the gas-phase reaction NbH3Cp2 → NbH3Cp + Cp by a collision-limit estimate on ωB97M(2)//PBE0-D3(BJ) with Lindemann falloff (remark: not checked against measurements) => log10 of an upper bound on the rate constant in s⁻¹ (300 °C, in 100 Pa of N2) -23.0
the gas-phase reaction WOCl4 → WOCl3 + Cl by a collision-limit estimate on ωB97M-V//PBE0-D3(BJ) with Lindemann falloff (remark: not checked against measurements) => log10 of an upper bound on the rate constant in s⁻¹ (300 °C, in 100 Pa of N2) -7.3
gas-phase reaction AlH2(N(CH3)2) → AlH2 + N(CH3)2 by a collision-limit estimate on ωB97M(2)//PBE0-D3(BJ) with Lindemann falloff (remark: not checked against measurements) => log10 of an upper bound on the rate constant in s⁻¹ (300 °C, in 100 Pa of N2) -17.8
gas-phase reaction CH3CH(CH3)NHCCH → CH3CHNHCCH + CH3 by a collision-limit estimate on ωB97M(2)//PBE0-D3(BJ) with Lindemann falloff (remark: not checked against measurements) => log10 of an upper bound on the rate constant in s⁻¹ (300 °C, in 100 Pa of N2) -13.0
gas-phase reaction ZnI2 → ZnI + I by a collision-limit estimate on ωB97M-V//PBE0-D3(BJ) with Lindemann falloff (remark: not checked against measurements) => log10 of an upper bound on the rate constant in s⁻¹ (300 °C, in 100 Pa of N2) -16.0
gas-phase reaction Rh(CH2CHCH2)(CO)2 → Rh(CH2CHCH2)(CO) + CO by a collision-limit estimate on r²SCAN-D4//PBE0-D3(BJ) with Lindemann falloff (remark: not checked against measurements) => log10 of an upper bound on the rate constant in s⁻¹ (300 °C, in 100 Pa of N2) -1.3
gas-phase reaction SiCl3OH → SiCl2OH + Cl by a collision-limit estimate on CCSD(T)//PBE0-D3(BJ) with Lindemann falloff (remark: not checked against measurements) => log10 of an upper bound on the rate constant in s⁻¹ (300 °C, in 100 Pa of N2) -24.8
gas-phase reaction Al(Me-amd)(CH3)2 → AlH(CH3)2 + CH3NC(CH3)NCH2, Me-amd: N,N'-dimethylacetamidinate by transition-state theory on r²SCAN-D4//ωB97M-V with Lindemann falloff (remark: the same calculation in ωB97M-V missed its lab check on main-group rates; the saddle lies below the separated products; a bond opens before this saddle, over an unknown barrier) => log10 of an upper bound on the rate constant in s⁻¹ (300 °C, in 100 Pa of N2) -10.1
gas-phase reaction cyclo[C(O)CH2CHCHCHCHCHCH] → cyclo[C(O)CH2CHCHCHCHCCH] + H by a collision-limit estimate on r²SCAN-D4//PBE0-D3(BJ) with Lindemann falloff (remark: not checked against measurements; a species has a lower, rearranged form) => log10 of an upper bound on the rate constant in s⁻¹ (300 °C, in 100 Pa of N2) -17.7
gas-phase reaction BH2OH → BHOH + H by a collision-limit estimate on ωB97M(2)//PBE0-D3(BJ) with Lindemann falloff (remark: not checked against measurements) => log10 of an upper bound on the rate constant in s⁻¹ (300 °C, in 100 Pa of N2) -25.9
the gas-phase reaction Al(EtCp) → AlH + cyclo[C(CHCH3)CHCHCHCH] by transition-state theory on PBE0-D3(BJ) with Lindemann falloff (remark: the same calculation in ωB97M-V missed its lab check on main-group rates; the saddle lies below the separated products) => log10 of an upper bound on the rate constant in s⁻¹ (300 °C, in 100 Pa of N2) -9.5
gas-phase reaction WO2F → WO2 + F by a collision-limit estimate on CCSD(T)//PBE0-D3(BJ) with Lindemann falloff (remark: not checked against measurements) => log10 of an upper bound on the rate constant in s⁻¹ (300 °C, in 100 Pa of N2) -39.2